Computed values

At the DFT (r2SCAN) level, an In atom (bonded to 5 O; to 4 O without the defect; 2.91 Å from the defect) at an O vacancy holding two H (charge 0; as two H on metals; the missing O was bonded to 2 In and 1 Ga; nearest metals In at 2.0 Å, Ga at 2.0 Å, In at 2.9 Å, Ga at 3.6 Å and Ga at 3.9 Å) in amorphous InGaZnO₄ (a-InGaZnO₄) (remark: such values missed their lab check, which had only other elements; a learned potential made the glass; includes a lasting rearrangement of the glass) shows a quadrupole coupling C_Q of ¹¹⁵In of 269 MHz and a field-gradient asymmetry η of 0.46.

According to DFT (r2SCAN), an In atom (bonded to 5 O; 2.90 Å from the defect) at interstitial H (charge +1; as a hydroxyl; nearest metals Ga at 2.5 Å, In at 2.6 Å, In at 2.6 Å, Zn at 2.8 Å and In at 2.9 Å) in amorphous phase of In-Ga-Zn-O with 2:1:1 cation stoichiometry (remark: such values missed their lab check, which had only other elements; a learned potential made the glass) has a quadrupole coupling C_Q of ¹¹⁵In of 156 MHz and a field-gradient asymmetry η of 0.33.

According to LAK on r2SCAN geometries, an In atom (bonded to 6 O; 3.84 Å from the defect) at an O vacancy holding one H (charge -1; as H on metal; the missing O was bonded to 3 In; nearest metals Ga at 1.6 Å, In at 2.1 Å, In at 2.1 Å, In at 2.2 Å and In at 3.9 Å) in amorphous In-Ga-Zn oxide (In:Ga:Zn = 10:1:1) (remark: such values missed their lab check, which had only other elements; a learned potential made the glass; it may ionize in a larger cell; metals trap two of the electrons, and in HSE06 such forms are almost never as stable as charge +1) has a quadrupole coupling C_Q of ¹¹⁵In of 172 MHz.

At the DFT (r2SCAN) level, an In atom (with a share of the trapped electrons; neighbours O at 2.24, 2.24, 2.26 and 2.32 Å; nearest metal Zn at 2.72 Å; 2.08 Å from the defect) at an O vacancy (charge 0; the missing O was bonded to 3 In and 1 Zn; nearest metals Zn at 1.8 Å, In at 2.1 Å, In at 2.6 Å, In at 2.7 Å and Ga at 3.1 Å) in amorphous phase of In-Ga-Zn-O with 4:2:3 cation stoichiometry (remark: such values missed their lab check, which had only other elements; a learned potential made the glass) shows a quadrupole coupling C_Q of ¹¹⁵In of -276 MHz and a field-gradient asymmetry η of 0.45.